DFT results

orthorhombic AlHf3As (Cmcm) by PBEsol -> volume 20.4 Å^3/atom
tetragonal In5CdLa (P4/mmm) by SevenNet-0 (machine-learned potential) -> Voigt–Reuss–Hill shear modulus 9.08 GPa, E_Hill 25.21 GPa, single-crystal elastic constant C11 47.84 GPa, single-crystal elastic constant C12 27.94 GPa, single-crystal elastic constant C13 35.30 GPa, single-crystal elastic constant C33 45.91 GPa